DFT results

Formula & Symmetry & System & Theory & Result \\
\hline
K4ZnSb2 & R-3m & - & r²SCAN+D4 & lowest zone-center optical phonon frequency (negative if imaginary) 25.78 cm-1; direction-averaged optical dielectric constant 4.684; polarization-averaged long-wavelength refractive index 2.164 \\
ZnAlPS & R3m & - & r²SCAN & lowest zone-center optical phonon frequency (negative if imaginary) 91.65 cm-1; direction-averaged optical dielectric constant 6.337; lattice thermal conductivity perpendicular to the c axis at 300 K 22.41 W/(m·K); polarization-averaged long-wavelength refractive index 2.517; extraordinary minus ordinary refractive index 0.006 \\
NaAlS2 & R3m & - & PBEsol & lowest zone-center optical phonon frequency (negative if imaginary) 129.9 cm-1; direction-averaged optical dielectric constant 5.303; lattice thermal conductivity (κxx + κyy + κzz)/3 at 300 K 5.909 W/(m·K); lattice thermal conductivity perpendicular to the c axis at 300 K 7.425 W/(m·K); c-axis κ_lat at 300 K 2.877 W/(m·K); mean phonon thermal conductivity κph at 300 K, excluding phonon-isotope scattering 5.931 W/(m·K) \\
Be6S5O & P31m & +0.8% biaxial strain in the (0001) plane & PBEsol+D3(BJ) & lowest zone-center optical phonon frequency (negative if imaginary) 170.2 cm-1; direction-averaged optical dielectric constant 5.366; polarization-averaged long-wavelength refractive index 2.316; extraordinary minus ordinary refractive index 0.023 \\